{"compound": "transition state of the gas-phase ligand exchange TiH(CH3)Cp2 + SiH4 → TiH2Cp2 + SiH3CH3", "system": "reaction path with 2S+1 = 1", "method": "ωB97X-D3(BJ)", "Si···C separation in the nascent bond [Å]": 2.13, "forming-bond Si-C Mayer BO": 0.62}
{"compound": "anatase titanium dioxide", "space_group": "I4₁/amd", "system": "substitutional Zn impurity at the Ti site, total spin moment of 2 μB in the +2 charge state and 1 μB in the +1 charge state", "method": "DD-r2SCAN", "remark": "the same atoms are lower as another defect; from an extrapolated curve; such values missed their lab check", "relaxation energy in charge state +2, from the equilibrium geometry of charge state +1 [eV]": 1.24, "S (q = +2, from the q = +1 geometry)": 27}
{"compound": "otherwise H-passivated C(110) diamond surface", "system": "reaction Cl* → Cl(g) (desorption of a radical) at a surface C atom, H* on an C next to the site, 1.07 nm² cell", "method": "r2SCAN+rVV10", "C-Cl bond length before breaking [Å]": 1.95}
{"compound": "aluminum nitride", "system": "substitutional Y impurity at the Al site adjacent to interstitial H, charge +1, Cs symmetry, local vibrational mode: the 2nd highest of 4, a bend or wag of H across its bond to N", "method": "HSE06 at r2SCAN's lattice", "ν_harm [cm^-1]": 1021}
{"compound": "MoSi₂(110) surface step SiI₂OH(a) → SiIOH(a) + I(a) (tetragonal phase, Mo/Si-terminated)", "method": "rev-vdW-DF2", "remark": "this method missed its lab check; the top lies below the separated reactants or products", "E_a from the adsorbed reactant [eV]": 0.09}
{"compound": "In on Si's site near the interface of pseudomorphic Si0.75Ge0.25 on Si(001)", "system": "z = 3.4 Å into Si₀.₇₅Ge₀.₂₅, with z = 0 at interface 1", "method": "HISS", "remark": "one site in one model; the same calculation in HSE06 missed its lab check", "0/-1 trap level above the Si₀.₇₅Ge₀.₂₅ valence band edge [eV]": 0.02}
{"compound": "m-zirconia", "system": "substitutional Al impurity at the Zr site adjacent to a substitutional Hf impurity at the Zr site, charge 0, spin 1/2, about C1 symmetry, nucleus: O with 1 Al at 1.85 Å and 2 Zr at 2.04 to 2.16 Å, 2.68 Å from the atom with the most spin", "method": "DFT-HSE06", "remark": "a lower, rearranged state exists", "isotropic ¹⁷O HFCC [MHz]": -5.91, "anisotropic ¹⁷O hyperfine coupling constant b (A∥ = a + 2b) [MHz]": -5.26, "¹⁷O quadrupolar coupling constant C_Q [MHz]": -1.04, "quadrupolar asymmetry parameter η_Q": 0.40, "Voronoi spin population of the atom [electrons]": 0.028, "PAW-sphere s spin population of the atom [electrons]": 0.001}
{"compound": "antipolar orthorhombic (Pbca) Hf0.5Zr0.5O2 with Ba on 6.25% of the cation sites and Ta on 12.5% of the cation sites", "system": "stress-free, one quasi-random Hf13Zr13Ta4Ba2O64 cell", "method": "DFT (LDA)", "remark": "not checked against measurements", "relative energy (polar Pca2_1 phase = 0) [meV per formula unit]": -18.5}
{"compound": "surface reaction cyclo[CH(SiI)CHCHCHCH]* → (C5H5)* + SiI* over the Co/Si-terminated (110) plane of CoSi₂", "method": "r2SCAN+rVV10//rev-vdW-DF2", "remark": "the same calculation in rev-vdW-DF2 missed its lab check", "E_a from the adsorbed reactant [eV]": 0.80}
{"compound": "α-Al₂O₃(0001) after chlorination, bearing 5.1 terminal Cl and 5.1 bridging OH per nm²", "system": "reaction O-H* + SiH2(NEt2)2 → O-SiH2(NEt2)* + HNEt2 (first ligand exchange), slab model with a 1.37 nm² lateral cell", "method": "r2SCAN+rVV10", "zero-point correction to the reaction barrier measured from an intermediate state [eV]": -0.05, "ZPE correction to the apparent activation barrier, measured from the separated reactants [eV]": -0.10, "ΔZPE_ads before reaction [eV]": 0.00, "ZPE correction to the reaction energy, separated reactants → separated products [eV]": 0.01}
{"compound": "bare (110) surface of InP", "system": "band of the symmetric C-H stretch of CH3 bonded to Si (3 modes per cell) at the reacting site after the step SiMe3(NMe2) → SiMe3* + NMe2*, computational cell 1.5 nm² in area", "method": "r2SCAN+rVV10", "remark": "the product may have lower forms", "mean harmonic wavenumber weighted by IR intensity [cm^-1]": 2984, "fundamental frequency in the Morse oscillator model [cm^-1]": 2854, "harmonic frequency of the deuterated isotopologue (D replacing H) [cm^-1]": 2142}
{"compound": "polar Pca2₁ phase of ZrO₂ with 6.25 cat.% Ca and compensating vacancies on 3.12% of O sites", "system": "(001) thin film under +2% epitaxial strain, equal biaxial, one Zr₃₀Ca₂O₆₂ SQS supercell, single-domain, Cartesian 1 along the longest lattice vector of the polar cell, 3 along +P with fluorite as the zero of polarization", "method": "r2SCAN+rVV10", "remark": "the polar phase is strongly distorted; functionals disagree widely", "electronic (clamped-ion) part of the piezoelectric coefficient e33 [C/m²]": 0.42, "e33, ionic part [C/m²]": -2.27}
{"compound": "gallium nitride", "system": "substitutional Al impurity at the Ga site adjacent to a substitutional Mn impurity at the Ga site, charge +1, spin 3/2, about C1 symmetry, nucleus: Ga with 4 N at 1.93 to 1.95 Å, 3.24 Å from the atom with the most spin", "method": "PBEsol on HSE06 geometries", "remark": "the isotropic part lacks core polarization", "A_iso(⁶⁹Ga) [MHz]": 29.1, "axial hyperfine coupling constant b of ⁶⁹Ga (with A∥ = a + 2b) [MHz]": 2.17}
{"compound": "polar Pca2₁ phase of HfO₂ with 6.25 cat.% Pr and compensating vacancies on 1.56% of O sites", "system": "fully relaxed, one Hf₃₀Pr₂O₆₃ SQS, uniform switching through the tetragonal P4_2/nmc structure", "method": "DFT-r2SCAN", "remark": "not checked against measurements; the tetragonal structure is distorted", "ferroelectric switching barrier [meV per formula unit]": 59.6, "energy of the switched state referenced to the as-built state, dopants staying on the same sites [meV per formula unit]": 38.2, "ferroelectric polarization P_s along c, half of the total reversal 2P_s [μC cm⁻²]": 46.5}
{"compound": "(0001)-oriented β-Si₃N₄ with 6.0 NH₂ and 6.0 NH surface species per nm²", "system": "band of the symmetric N-H stretch of NH2 bonded to Hf and N (one mode per cell) at the reacting site after the step N-HfCl3* + N2H4 → N-HfCl2(NHNH2)* + HCl (earlier: HfCl4 binds at N-H and loses Cl as HCl), computational cell 1.5 nm² in area", "method": "r2SCAN+rVV10", "remark": "the product may have lower forms", "d_avg of the bonds involved in the stretching mode [Å]": 1.015, "Cartesian force constant of the bonded pair projected onto the bond axis [eV/Å²]": 39.6}
{"compound": "the reaction CuI* → Cu* + I* on Al-terminated θ-CuAl2(001) precovered with 6.8 CH3 per nm²", "system": "1.46 nm² cell", "method": "harmonic transition-state theory on optB88-vdW//rev-vdW-DF2", "remark": "the same calculation in rev-vdW-DF2 missed its lab check on clean surfaces' barriers; the surface itself rearranges; the layer rearranges into a higher form than its reference, and a lower one may exist; no saddle, as the path falls straight to the products", "log₁₀ of the forward rate constant k_f (s⁻¹) at 200 °C": 9.9, "log₁₀ of the forward rate constant k_f (s⁻¹) at 300 °C": 10.3, "log₁₀ of the forward rate constant k_f (s⁻¹) at 400 °C": 10.5, "log10 of the reactive uptake coefficient at 300 °C, excluding site blocking by the layer": 0.0}
{"compound": "SiO2 on Si(110)", "system": "Si dangling bond (backed by three Si, a centre of the Pb family) near the interface, 0.9 Å into the Si from interface 1, total charge 0, reaction: Si• + H2S → Si-SH + H", "method": "DFT-r2SCAN", "remark": "one path at one site in one model; the bonds that change differ from those named; the released atom ends up bonded, not free; the products have a lower arrangement; not checked against measurements", "E_a,rev [eV]": 0.56}
{"compound": "wurtzite ZnO", "space_group": "P63mc", "system": "Mg on Zn's site next to a vacancy of O, net spin 0 μB at charge +2 and 1 μB at charge +1", "method": "HSE06 + one-dimensional multiphonon theory", "remark": "one charge is never the lowest (negative U); the pair isn't bound at some charges; other routes probably dominate; such values missed their lab check badly, and real capture can be far faster", "hole capture cross-section σ_p at 300 K via direct multiphonon emission, defect charge q = +1 before capture [cm²]": 3.3e-23, "hole capture cross-section σ_p at 450 K via direct multiphonon emission, defect charge q = +1 before capture [cm²]": 2e-22, "C_p (300 K, direct multiphonon capture, defect charge q = +1 before capture) [cm³/s]": 3e-16, "apparent activation energy E_σ for hole capture at charge +1, from the cross-section near 300 K [eV]": 0.13}
{"compound": "unsaturated bond on a Si atom bonded to three other Si atoms, close to the interface of HfO₂ on Si(001)", "system": "0.7 Å into the Si from interface 2, the lower (001) face of Si against HfO2, total charge 0, reaction: among the atoms of Si-H + HCl, a step that breaks Si-H, O-H and Hf-Cl and forms Si-Cl, Hf-Cl, Hf-H and H-H", "method": "RPBE", "remark": "one path at one site in one model; a more direct path may be much lower; not checked against measurements", "ΔE‡ (forward) [eV]": 1.41, "E_a,rev [eV]": 1.58}
{"compound": "a-ZrO₂/a-Al₂O₃ stack", "system": "O atom (bonded to 4 Zr at 2.15 to 2.68 Å; 5.1 Å from the defect's centre; 5.1 Å into the amorphous ZrO2 from the other interface) at an O vacancy (charge 0; 5.6 Å into the amorphous ZrO2 from the interface) in a stack", "method": "r2SCAN ΔSCF on HSE06 geometries", "remark": "atoms' shifts narrowly missed their lab check; one small model of the interface", "ΔE_B(O 1s) relative to the same atom in the defect-free system [eV]": -0.09}
{"compound": "Ge(100)-(2×1), with one OH and one H on each dimer, and every OH on the same side of the row", "system": "F atom (in ClF, which has no bond to the surface; bonded to Cl; accepting an H bond from O) of reacted ClF3 (split into ClF (with no bond to the surface) and 2 × F (on Ge)), coverage 0.78 per nm²", "method": "HSE06 ΔSCF on r2SCAN+rVV10 geometries", "remark": "other products may be lower; less sure, as electrons probably drifted into a level that the hole pulls down; a charge-transfer final state, so the main line may lie higher", "F 1s core-level binding energy (CLBE, from the surface's pre-adsorption vacuum level, aligned to one measured peak) [eV]": 689.85}
{"compound": "C-type (bixbyite) In₂O₃(111) without adsorbates", "system": "Cl atom (in Cl3Hf; bonded to Hf) of reacted HfCl4 (split into Cl3Hf (on In and O) and Cl (on In)), adsorbate coverage of 0.56 per nm²", "method": "r2SCAN on r2SCAN+rVV10 geometries", "remark": "other products may be lower", "Q_Bader of Cl (ground state) [e]": -0.60, "Bader charge on Cl in the core-hole state, including the charge of the hole [e]": 0.11, "Bader electrons gained by the adsorbate upon core-hole creation (overestimates the charge transfer)": 0.27}
{"compound": "SiH2Cl2 adsorbed on Co/Si-terminated CoSi(100) precovered with 0.6 iPr-dad per nm²", "system": "1.56 nm² cell, iPr-dad: 1,4-diisopropyl-1,4-diazabutadiene", "method": "rev-vdW-DF2", "remark": "an adsorbed state may be short-lived", "nearest surface Co distance from adsorbate Si [Å]": 2.20, "nearest surface Co distance from adsorbate H [Å]": 1.53, "nearest surface Co distance from adsorbate Cl [Å]": 2.35, "maximum Cl-Si bond length within the adsorbate [Å]": 2.29, "maximum Si-H bond length within the adsorbate [Å]": 1.89}
{"compound": "gaseous YPhCl2", "system": "name: dichloro(phenyl)yttrium", "method": "ωB97M-V without VV10//ωB97X-D3(BJ)", "remark": "not checked against measurements", "isotropic static electronic polarizability [Å^3]": 20.3}